Computed values

formula	space group	system	theory	remark	energy relative to the ferromagnetically initialized state [meV per Mn atom]
MnMoAs2	Pmn21	spins up-up-down-down	HSE06	doubtful	273.5